First-principles data

Compound  Space group  System  Theory  Mid-gap formation energy of an O vacancy at the oxygen-poor limit [eV]
MgSc₂O₄  Fd-3m, No. 227  O-site vacancy  the study of a defect (r2SCAN, against HSE06's band edges)  -0.43